Simulation summary

bare Si(100) p(2×2) surface with tilted dimers, F atom (bonded to Ta; F-Ta 1.88 Å; one of 3 alike) of intact adsorbed TaF5, areal coverage of 0.85 per square nanometer; PBEsol ΔSCF on r2SCAN+rVV10 geometries (remark: not checked against measurements; partly dissociated, with a bond stretched by over 18%; less sure, as electrons probably drifted into a level that the hole pulls down); ΔBE(F 1s) vs. F bonded to Ta at 1.84 Å in TaF₅(g) -2.90 eV
AlN(0001) surface with 3/4 of the topmost Al atoms terminated by NH₂ and the remaining 1/4 by NH₃, F atom (in CHF2; bonded to C; accepting 2 H bonds from N; one of 2 alike) of reacted CF2 (turned into CHF2 (with H from the slab, on N)), areal coverage of 1.00 per square nanometer; PBEsol ΔSCF on r2SCAN+rVV10 geometries (remark: not checked against measurements; the slab has an unscreened polarization field; other products may be lower); F 1s CLS vs. C-bonded F in gas-phase CF₂ -5.17 eV
Ru(0001)-p(2×2)-O (θ = 1/4, hcp sites), F atom (in C4F5; bonded to C; F-C 1.31 Å) of reacted hexafluorobutadiene (split into F (on Ru) and C4F5 (on O and Ru)), areal coverage of 0.99 per square nanometer; r2SCAN ΔSCF on r2SCAN+rVV10 geometries (remark: not checked against measurements; other products may be lower); F 1s XPS chemical shift from F in the 1.31 Å F–C bond of gas-phase C₄F₆ (work function of the adsorbate-free surface added) -2.88 eV; initial-state part of the F 1s shift (relative to F bonded to C in gaseous C4F6, 1.31 Å from its heavy neighbour, after adding the adsorbate-free surface's work function) -0.40 eV; final-state (screening) part of the F 1s shift (relative to F bonded to C in gaseous C4F6, 1.31 Å from its heavy neighbour, after adding the adsorbate-free surface's work function) -2.48 eV
4H-silicon carbide, boron–fluorine complex (B_C–F_C), 4H polytype, charge +2, on the C site with 4 Si at 1.89 Å and the C site with 4 Si at 1.88 to 1.90 Å, atom: F with 3 Si at 1.82 to 2.30 Å, part of the defect; PBEsol ΔSCF on r2SCAN geometries (remark: such values missed their lab check, which had only other elements); ΔEB(F 1s) relative to F_C (q = +1) 0.36 eV
bare Co(0001), F atom (bonded to 3 Co of the surface; one of 2 alike) of reacted F2 (split into 2 × F (on Co)), coverage 1.19 per nm²; r2SCAN ΔSCF on r2SCAN+rVV10 geometries (remark: not checked against measurements; other products may be lower); F 1s binding energy shift relative to F bonded to F in gas-phase F₂, after adding the work function of the adsorbate-free surface -7.99 eV; ΔBE_initial(F 1s) vs F bonded to F in gas-phase F₂ (adsorbate-free surface WF added) -3.06 eV; core-hole relaxation part of the work-function-corrected ΔEB(F 1s) w.r.t. F bound to a neighbouring F in gas-phase F₂ (adsorbate-free surface's φ added) -4.93 eV
H:Si₀.₅Ge₀.₅(100)-(2×1) with both atoms of every dimer singly H-terminated, F atom (in CF2; bonded to C; one of 2 alike) of reacted CF2 (inserted into a surface Ge-Si bond), areal coverage of 0.82 per square nanometer; PBEsol ΔSCF on r2SCAN+rVV10 geometries (remark: not checked against measurements; one random arrangement of the alloy; other products may be lower); F 1s CLS vs. C-bonded F in gas-phase CF₂ -4.78 eV
α-cristobalite SiO2(101) with 4.9 Si-CH3 per nm², F atom (bonded to Si of the surface) of reacted WF6 (split into CH3F5W (with CH3 from the slab, with no bond to the surface) and F (on Si)), coverage 0.61 per nm²; HSE06 ΔSCF on r2SCAN+rVV10 geometries (remark: not checked against measurements; other products may be lower); F 1s CLS vs. W-bonded F in gas-phase WF₆ -1.79 eV
TiN(100) (clean surface), F atom (in C4F6; bonded to C, and to Ti of the surface; one of 2 alike) of reacted octafluorocyclobutane (split into C4F6 (on Ti) and 2 × F (on Ti)), areal coverage of 0.86 per square nanometer; PBEsol ΔSCF on r2SCAN+rVV10 geometries (remark: not checked against measurements; other products may be lower); chemical shift of the fluorine 1s binding energy relative to fluorine bonded to carbon in C₄F₈ vapour, corrected by adding the work function of the adsorbate-free surface -3.43 eV